First-principles data

The Mn_Cu-N_i pair in CuAl2 (I4/mcm, #140) (θ phase structure, 96-site supercell, 5.69 Å apart, sharing no host neighbours, N beside 4 Al) was studied in r²SCAN, where its shortest N-Al distance equals 1.88 Å.